Calculations on tetragonal Ti4Co5Zn (space group P4/mmm) with r²SCAN yield a DOS(E_F) of 0.48 per eV per atom.

Calculations on orthorhombic PdBiSb (space group Pmn21) with r2SCAN+rVV10 yield a DOS(E_F) of 0.43 per eV per atom.

Calculations on monoclinic Ba6AsSe2I3 (space group C2/m) with r2SCAN+rVV10 yield a DOS(E_F) of 0.39 per eV per atom.

With r2SCAN+rVV10, we obtain for La2Sb (space group I4/mmm) a DOS(E_F) of 0.91 per eV per atom.